With rev-vdW-DF2//r2SCAN+rVV10, we obtain for the reaction [C2H5O]* + Hf(MeCp)2Me(OMe) → Me* + [C2H5O]Hf(MeCp)2(OMe) (Hf(MeCp)2Me(OMe) = methoxo(methyl)bis(methylcyclopentadienyl)hafnium) at a full inhibitor layer of ethanol (bound by EtOH → C2H5O* + ½ H2; 5.7 per nm²) on bare Ru(0001) surface (simulation cell cross-section 1.57 nm²) (remark: not checked against measurements; an unconfirmed saddle) a transition-state level, with the zero of energy at the separated reactants of 1.71 eV and a reaction barrier from the adsorbed state of 2.24 eV.
With optB88-vdW//r2SCAN+rVV10, we obtain for the reaction O-H* + HfCp(NMe2)3 → O-Hf(C5H5)(NMe2)2* + HNMe2 (HfCp(NMe2)3 = (cyclopentadienyl)tris(dimethylamido)hafnium) at a full inhibitor layer of HCOOH (bound by HCOOH + OH* → CHO2* + H2O; 4.1 per nm²), less one molecule per cell, on OH-terminated amorphous SiO2 (4.1 OH nm⁻²) (simulation cell cross-section 1.45 nm²) (remark: not checked against measurements; from a constrained structure, not a true saddle; one patch of a glass that a learned potential made; other bonds change too; the slab has a lower form) a transition-state level, with the zero of energy at the separated reactants of -1.74 eV and a ΔE‡ shift of the TS level by the inhibitor (inhibited − uninhibited, best site on each) of 0.16 eV.
With rev-vdW-DF2//r2SCAN+rVV10, we obtain for the reaction MoCl5 → MoCl5* (between the inhibitors) at a full inhibitor layer of butanethiol (bound by BuSH → C4H9S* + ½ H2; 5.9 per nm²), less one molecule per cell, on bare Mo(110) surface (simulation cell cross-section 1.54 nm²) (remark: not checked against measurements; the inhibitors move aside, over an unknown barrier; the top may be a constrained point on the way into the layer) a transition-state level, with the zero of energy at the separated reactants of -1.02 eV.
Calculations on the reaction Ru(EtCp)(dmpd) → Ru(EtCp)* + dmpd* (Ru(EtCp)(dmpd) = (2,4-dimethylpentadienyl)(ethylcyclopentadienyl)ruthenium) at a full inhibitor layer of butanal (bound by butanal → C4H7O* + ½ H2; 5.6 per nm²), less one molecule per cell, on clean TiN(100) (simulation cell cross-section 1.78 nm²) with r2SCAN+rVV10 (remark: not checked against measurements; from a constrained structure, not a true saddle) yield a transition-state level, with the zero of energy at the separated reactants of 4.91 eV, a reaction barrier from the adsorbed state of 5.70 eV and a ΔE‡ shift of the TS level by the inhibitor (inhibited − uninhibited, best site on each) of 4.82 eV.
With rev-vdW-DF2//r2SCAN+rVV10, we obtain for the reaction [C2H5O]* + HfCl4 → Cl* + [C2H5O]HfCl3 at a full inhibitor layer of ethanol (bound by EtOH → C2H5O* + ½ H2; 6.7 per nm²) on bare W(110) surface (simulation cell cross-section 1.48 nm²) (remark: not checked against measurements; a higher saddle may lie on the way; a lower path may exist; an unconfirmed saddle) a transition-state level, with the zero of energy at the separated reactants of 1.54 eV and a reaction barrier from the adsorbed state of 1.91 eV.
Calculations on the reaction Si-N + HCl → Si-Cl + H-N of one molecule with one Si-N bond in amorphous SiCN:H with a hydrogen content of 39 at.% (simulation cell Si36N22C28H54) (one typical 1.77 Å Si–N bond, bonded neighbours: 1 N and 3 C for the target Si, 3 Si for the outgoing N, whose back-bonds lie at 113° and 119° to the bond) with r2SCAN on r2SCAN+rVV10 geometries (remark: barely checked against measurements; the glass is a bond-switching model; probably about 0.2 eV too low, to judge by coupled cluster on molecules; the highest of 2 saddles) yield a barrier height ΔE‡ relative to the infinitely separated molecule and glass of 1.37 eV and an E_act with respect to the molecule's most favorable state next to the bond of 1.56 eV.
With r2SCAN+rVV10, we obtain for the reaction MoOF4 → MoOF3* + F* on amorphous Si3N4 with 4.3 NH2 and 4.3 NH per nm² (1.16 nm² cell) (remark: this method missed its lab check on barriers; its edge-sharing tetrahedra may be unusually reactive; one patch of a glass that a learned potential made; the slab has a lower form) a transition-state level, with the zero of energy at the separated reactants of -0.46 eV.
Calculations on the reaction O-H* + Mo(MeCp)(CO)2(NO) → O-Mo(CO)2(NO)* + MeCpH (Mo(MeCp)(CO)2(NO) = dicarbonyl(methylcyclopentadienyl)(nitrosyl)molybdenum) at a full inhibitor layer of acetylacetone (enol) (bound by Hacac + OH* → C5H7O2* + H2O; 3.6 per nm²) on OH-terminated amorphous Al2O3 (7.2 OH nm⁻²) (simulation cell cross-section 1.11 nm²) with rev-vdW-DF2//r2SCAN+rVV10 (remark: not checked against measurements; a surface atom is drawn up, over an unknown barrier; an unconfirmed saddle; one patch of a glass that a learned potential made; the slab has a lower form) yield a transition-state level, with the zero of energy at the separated reactants of 2.31 eV, a reaction barrier from the adsorbed state of 2.85 eV and a ΔE‡ shift of the TS level by the inhibitor (inhibited − uninhibited, best site on each) of 2.01 eV.
With r2SCAN+rVV10, we obtain for the reaction Ru(EtCp)2 → C14H17Ru* + H* (by C-H scission; Ru(EtCp)2 = bis(ethylcyclopentadienyl)ruthenium) at a full inhibitor layer of ethanol (bound by EtOH → C2H5O* + ½ H2; 4.7 per nm²), less one molecule per cell, on bare Cu(111) (1.48 nm² cell) (remark: not checked against measurements; an unconfirmed saddle; the inhibitors move aside, over an unknown barrier) a transition-state level, with the zero of energy at the separated reactants of 0.63 eV, a reaction barrier from the adsorbed state of 1.40 eV and a ΔE‡ shift of the TS level by the inhibitor (inhibited − uninhibited, best site on each) of 0.67 eV.
Calculations on the reaction Ru(tmm)(CO)3 → Ru(tmm)(CO)2* + CO (Ru(tmm)(CO)3 = tricarbonyl(trimethylenemethane)ruthenium) at a full inhibitor layer of butanethiol (bound by BuSH + OH* → C4H9S* + H2O; 5.2 per nm²) on OH-terminated amorphous InGaZnO4 (6.9 OH nm⁻²) (simulation cell cross-section 1.16 nm²) with rev-vdW-DF2//r2SCAN+rVV10 (remark: not checked against measurements; from a constrained structure, not a true saddle; one patch of a glass that a learned potential made; the slab has a lower form) yield a transition-state level, with the zero of energy at the separated reactants of 5.65 eV, a reaction barrier from the adsorbed state of 6.13 eV and a ΔE‡ shift of the TS level by the inhibitor (inhibited − uninhibited, best site on each) of 4.73 eV.
With ωB97M-V//r2SCAN+rVV10, we obtain for the reaction O-[C3H9Si]* + Hf(NMe2)4 → O-Hf(NMe2)3* + [C3H9Si]NMe2 (Hf(NMe2)4 = tetrakis(dimethylamido)hafnium) at a full inhibitor layer of (dimethylamino)trimethylsilane (bound by SiMe3(NMe2) + H* → SiC3H9* + C2H7N; 2.5 per nm²) on OH-terminated amorphous HfO2 (6.7 OH nm⁻²) (simulation cell cross-section 1.19 nm²) (remark: not checked against measurements; an unconfirmed saddle; one patch of a glass that a learned potential made; other bonds change too) a transition-state level, with the zero of energy at the separated reactants of 0.65 eV and a reaction barrier from the adsorbed state of 1.75 eV.
With r2SCAN on r2SCAN+rVV10 geometries, we obtain for the reaction Si-CH3 + H2O → Si-OH + CH4 of one molecule with one Si-CH3 bond in low-k organosilicate glass (SiCOH) with a 2:3 CH3:Si ratio (Si27C18O45H54 supercell) (one bond chosen for a low TS, 1.83 Å long, coordination 3 O + 1 C at the attacked Si and 3 H + 1 Si at the leaving C, angles to the bond at that C 111°, 111°, 111°) (remark: barely checked against measurements; the glass is a bond-switching model; probably about 0.2 eV too low, to judge by coupled cluster on molecules) a barrier height ΔE‡ relative to the infinitely separated molecule and glass of 1.71 eV and an E_act with respect to the molecule's most favorable state next to the bond of 1.93 eV.